Formula & Space group & Case & Method & Remark & Result \\
\hline
SiClOCH(CH$_{3}$)$_{2}$* fragmentation step giving CH$_{3}$CH(CH$_{3}$)O* + SiCl* on a Ti$_{5}$Si$_{3}$(0001) slab with an Si/Ti mixed termination & - & - & harmonic transition-state theory on optB88-vdW//rev-vdW-DF2 & the same calculation in rev-vdW-DF2 missed its lab check on barriers; the program warned about an electronic state; the barrier may be too low, as DFT didn't follow the whole path & log₁₀ of the forward rate constant k$_{f}$ (s⁻¹) at 200 °C 7.1; log₁₀ of the forward rate constant k$_{f}$ (s⁻¹) at 300 °C 8.2; log₁₀ of the forward rate constant k$_{f}$ (s⁻¹) at 400 °C 9.0; lg(k$_{rev}$/s⁻¹) at 300 °C, site-normalised, unit coverages 2.3 \\
ordered Mg$_{0.5}$Zn$_{0.5}$Se & No. 115 & carbon substituting for zinc (CZn), ordered phase of the alloy, optimal growth conditions for incorporation, chemical potentials of 0 eV (C) and -1.59 eV (Zn) relative to their elemental references & r2SCAN+rVV10 with HSE06 band edges & not checked against measurements & E$_{f}$(q = +2, E$_{F}$ = E$_{VBM}$) 2.78 eV; E$_{f}$(q = +1, E$_{F}$ = E$_{VBM}$) 3.77 eV; E$_{f}$(q = 0, E$_{F}$ = E$_{VBM}$) 5.16 eV; E$_{f}$(q = -1, E$_{F}$ = E$_{VBM}$) 7.30 eV; E$_{f}$(q = -2, E$_{F}$ = E$_{VBM}$) 10.21 eV; defect formation enthalpy with the Fermi energy at midgap 5.16 eV \\
Al$_{3}$Ti & No. 139 & self-supporting film (orientation (101), thickness 1.83 nm), D0₂₂ structure, 21 atomic layers, Al-terminated on both faces with the cut 0.87 Å above the next Al layer & PBEsol on rescaled r2SCAN geometries & not checked against measurements & excess energy with respect to bulk at 0 K with metallic aluminum as the reference for surplus atoms 0.180 eV atom⁻¹; excess energy per unit nominal surface area at 0 K with metallic aluminum as the reference for surplus atoms 1.70 J/m2 \\
CuI & No. 216 & stretched along [110], otherwise unconstrained & HSE06 on r2SCAN geometries & the same calculation in r2SCAN missed its lab check; in r2SCAN an instability sets in before the peak & ideal strength in tension, estimated at the strain where the r2SCAN stress peaks 4.57 GPa \\
the reaction CH2CHCHC* → CHCHCHC* + H* on Al-terminated Ni2Al3(10-11) & - & - & optB88-vdW//rev-vdW-DF2 & not checked against measurements & ΔE$_{rxn}$ (species adsorbed separately) -0.02 eV \\
clean (010) face of orthorhombic NiSi (Pnma, shortest axis b) & - & O atom (bonded to C; O-C 1.14 Å) of intact adsorbed Ni(CO)4, areal coverage of 0.89 per square nanometer & r2SCAN ΔSCF on r2SCAN+rVV10 geometries & not checked against measurements; the thin slab distorts; the surface is metastable, as it has a lower form; partly dissociated, with a bond stretched by over 18%; at best metastable, as a reacted form is lower & O 1s BE shift, initial-state part (adsorbate-free surface WF added, reference: O bonded to C in gas-phase Ni(CO)$_{4}$) 0.27 eV \\
(0001) face of bare cobalt & - & ordered monolayer of the carboxylic acid C12H24O3 (R-COOH → RCOO* + ½ H2, R = 11-hydroxyundecyl), 4.76 molecules/nm², 1 per cell & optB88-vdW on rev-vdW-DF2 geometries & not checked against measurements & ΔE$_{rxn}$ per molecule (vs uncoated surface + gas, negative if favourable) -2.48 eV \\
germanium (100) surface, initially bare with p(2×2) buckled dimers, with 0.8 × 10¹⁴ S atoms/cm² adsorbed & - & 1.28 nm² supercell & r2SCAN+rVV10 & - & q_Ge from Bader analysis before modification, averaged over surface Ge that will bond to 1 added S 0.07 e; ⟨q$_{Bader}$⟩ after modification, surface Ge coordinated by 1 added S 0.26 e; starting mean length of the surviving Ge–Ge back bonds at surface Ge to which 1 added S will be bonded 2.499 Å; mean d(Ge–Ge) of intact back bonds, post-modification, surface Ge with 1 added S 2.442 Å \\
aqueous acid attack by H$_{3}$O⁺ on cluster-modeled HfO$_{2}$ (Hf(OH)$_{3}$-OHf(OH)$_{3}$) with hydrolytic Hf-O bond rupture & - & 6 extra explicit H2O, [etchant] = 1 M, hydrolysis pathway & r2SCAN-D4/SMD//B3LYP-D4 & this method missed its lab check; the metal has fewer neighbors than in many solids, so may react far more easily than its film; the metal may hold too few waters; ωB97M-V's barriers on metals are below measured ones; forms with a further bridge, which can be much lower, were left out & largest free energy barrier at 25 °C measured from the reactants or any preceding minimum 58.0 kJ mol⁻¹; log₁₀(k$_{TST}$/s⁻¹) per bond (25 °C, [etchant] = 1 M) 2.6 \\
Al$_{7}$BN$_{8}$ & No. 8 & chromium substituting for boron (CrB), ordered alloy & HSE & - & Cr–N nearest-neighbour bond length for charge -2 2.15 Å; displacement of Cr from the lattice site in charge state -2 0.08 Å \\
amorphous 1:4:1 indium-gallium-zinc oxide & - & nearest metal to an H on metal at an O vacancy holding one H (charge -1; with two electrons trapped on metals) & r²SCAN & such values missed their lab check; a learned potential made the glass; some sites may ionize in a larger cell; some sites include a lasting rearrangement of the glass; most sites are probably less stable than at charge +1 & arithmetic mean of the unsigned ⁷¹Ga quadrupole couplings C_Q (eQV_zz/h) at 19 such gallium sites 23.0 MHz; min abs(C_Q) of ⁷¹Ga for 19 sites with Ga as that atom 8.9 MHz; maximum magnitude of C_Q(⁷¹Ga) over 19 such Ga sites 38.8 MHz; ⁷¹Ga NMR C_Q magnitude spread (1σ, 19 sites where that atom is Ga) 8.5 MHz; average absolute C_Q of ⁷¹Ga, 13 sites with 3 O and 1 H neighbours 22.9 MHz; average absolute C_Q of ⁷¹Ga, 6 sites with 4 O and 1 H neighbours 23.0 MHz \\
amorphous 1:2:1 indium-gallium-zinc oxide & - & In atom (neighbours O at 2.04, 2.05, 2.24, 2.28 and 2.56 Å; H at 1.97 Å; nearest metal Zn at 3.03 Å; 1.97 Å from the defect) at an O vacancy holding one H (charge 0; as H on metal; the missing O was bonded to 1 In, 2 Ga and 1 Zn; nearest metals Ga at 1.8 Å, In at 1.9 Å, Zn at 2.6 Å, Ga at 2.6 Å and In at 3.6 Å) & LAK on r2SCAN geometries & a learned potential made the glass; this form is never the stable one in HSE06 & s-orbital spin population in the atom's PAW sphere 0.002 electrons; atomic p spin population (PAW sphere) 0.009 electrons; d-projected spin population within the atomic PAW sphere 0.004 electrons \\
one O$_{2}$ molecule on free-standing graphene with an O_4V_2 defect (a divacancy whose 4 rim atoms are O) & - & permeation TS & r2SCAN+rVV10 & - & mean outward in-plane relaxation of the nearest atoms around the opening, away from the guest 0.17 Å; largest shift in position of a sheet atom 0.79 Å; strain energy of the sheet 1.77 eV; net magnetic moment 2 Bohr magnetons \\
gaseous InMe2(NSi2H6) & - & name: (disilylamido)dimethylindium & binary-encounter-Bethe (BEB) theory on Hartree-Fock orbitals with an ωB97M-V threshold & this method missed its lab check & peak total electron-impact ionisation cross-section 19.9 Å² \\
SiH$_{2}$I$_{2}$(ads) → SiHI$_{2}$(ads) + H(ads) on tetragonal WSi$_{2}$(112) (Si termination, Si precoverage 14.5 nm⁻²) & - & supercell area of 1.24 nm² & rev-vdW-DF2 & this method missed its lab check on clean surfaces' barriers; the surface itself rearranges; the layer rearranges into a lower form than its reference; an adsorbed state may be short-lived; the search may have missed a lower arrangement of the layer & activation energy from the adsorbed reactant 0.29 eV \\
initially clean SrO-ended tetragonal SrTiO$_{3}$(001) slab in which 5.0 O nm⁻² have each been replaced by 2 Cl & - & reaction O(surface) + 2 HCl(g) → 2 Cl(surface) + H2O(g), 1.21 nm² supercell & RPBE//r2SCAN+rVV10 & not checked against measurements; a rebuilt layer, which a real surface needn't reach & mean differential reaction energy over the range from zero to this coverage -2.18 eV; mean reaction energy between 2.5 nm⁻² and this coverage -1.49 eV \\
hydroxylated m-HfO$_{2}$($\bar{1}$11) with 2.3 terminal OH, 2.3 bridging OH and 2.3 H$_{2}$O per nm² & - & surface O atom (bonded to H and Hf; accepting an H bond from N, donating an H bond to O; level with the adsorbate-free surface's top heavy atom) beside reacted Zr(NMe2)4 (turned into C8H26N4Zr (with H2 from the slab, on O)), areal coverage of 0.76 per square nanometer & r2SCAN on r2SCAN+rVV10 geometries & other products may be lower & ground-state Bader charge of O -1.30 e; Bader charge on core-ionised O, counting the hole's positive charge -0.83 e \\
amorphous In-Ga-Zn oxide (In:Ga:Zn = 4:1:1) & - & In atom (bonded to 6 O; 3.24 Å from the defect) at interstitial H (charge +1; as a hydroxyl; nearest metals Ga at 2.7 Å, In at 2.7 Å, In at 2.8 Å, In at 2.9 Å and In at 3.0 Å) & LAK on r2SCAN geometries & such values missed their lab check, which had only other elements; a learned potential made the glass; includes a lasting rearrangement of the glass; the sign means little, as η is near 1 & ¹¹⁵In quadrupolar coupling constant C_Q -212 MHz \\
amorphous In-Ga oxide (In:Ga = 1:5) & - & Ga atom (bonded to 4 O; to 5 O without the defect; 2.26 Å from the defect) at an O vacancy (charge +2; the missing O was bonded to 3 Ga; nearest metals Ga at 2.2 Å, Ga at 2.3 Å, Ga at 2.3 Å, Ga at 3.4 Å and In at 3.4 Å) & r²SCAN & such values missed their lab check; a learned potential made the glass & ⁷¹Ga C_Q 17.3 MHz; quadrupolar asymmetry 0.36 \\
NbAs & I41md & free-standing 1.13 nm thick (112) film, 10 atomic layers, unlike faces with the top one Nb-terminated, with 3.2 F atoms/nm² adsorbed in an ordered layer on the top face, 300 K, current along [11-1] & PBEsol + non-self-consistent spin-orbit coupling on rescaled r2SCAN geometries & not checked against measurements; functionals differ widely on its moments & G$_{ball}$/W (ΔE$_{F}$ = -0.2 eV) 1.84 G₀/nm; G$_{ball}$/W (ΔE$_{F}$ = -0.1 eV) 2.53 G₀/nm; G$_{ball}$/W (ΔE$_{F}$ = +0.1 eV) 2.77 G₀/nm; G$_{ball}$/W (ΔE$_{F}$ = +0.2 eV) 2.65 G₀/nm \\
interstitial H in amorphous In-Hf oxide (In:Hf = 5:1) & - & mean over samples & r²SCAN & a learned potential made the glass; not checked against measurements; the RPA puts such levels lower in energy & (+1/-1) transition level below the conduction band minimum (most stable site for each charge state, hydride only for charge -1) -1.09 eV \\
H loss from Ni(CH$_{2}$CHCH$_{2}$)$_{2}$* to give Ni(CH$_{2}$CHCH$_{2}$)(CH$_{2}$CHCH)* and H* on the Si-terminated (111) facet of NiSi$_{2}$ already carrying 7.8 Cl adatoms per nm² & - & supercell area of 1.15 nm² & RPBE//rev-vdW-DF2 & the surface itself rearranges; the layer rearranges into a higher form than its reference, and a lower one may exist & saddle-point energy with respect to the gaseous reactant 3.38 eV \\
a Si dangling bond (backed by two Si and one Ge) near the interface of SiO2 on Si0.5Ge0.5(001) strained to Si & - & 0.8 Å into the Si0.5Ge0.5 from interface 2, total charge +1, reaction: Si-H + H on an anion → bare Si + H2 & r2SCAN + harmonic transition-state theory & one path at one site in one model; the reactants have a lower arrangement; only H's modes are counted; no tunnelling; the same calculation in HSE06 missed its lab check & KIE (k$_{H}$/k$_{D}$) of the forward reaction at 125 °C 2.8; KIE (k$_{H}$/k$_{D}$) of the forward reaction at 400 °C 2.0 \\
theta-Al$_{2}$O$_{3}$ & - & fluorine-hydrogen pair (F$_{O}$–H$_{i}$), charge +1, spin 1/2, on the O site with 3 Al at a mean 1.83 Å, about C1 symmetry, nucleus: O with 4 Al at 1.77 to 2.00 Å, 2.25 Å from the atom with the most spin & PBEsol on HSE06 geometries & this charge is never the stable one & isotropic ¹⁷O hyperfine constant A$_{iso}$ -28.3 MHz; anisotropic ¹⁷O hyperfine coupling constant b (A∥ = a + 2b) -6.15 MHz; ¹⁷O nuclear quadrupole coupling e²Qq/h -0.74 MHz; Voronoi atomic spin population ρ 0.036 electrons \\